compound  space group  theory  computed band gap [eV]
IrHCl6  C2/m  r²SCAN+rVV10  0.00